Computed values

Ba5Re3O15Br (P63cm) by r²SCAN → number of electrons in occupied 5p states per Ba atom 5.9, centroid of the occupied Ba 5p PDOS (E_VBM = 0) -10.33 eV, number of electrons in occupied 5d states per Re atom 3.8, centroid of the occupied Re 5d PDOS (E_VBM = 0) -4.86 eV, number of electrons in occupied 2p states per O atom 4.9, centroid of the occupied O 2p PDOS (E_VBM = 0) -2.34 eV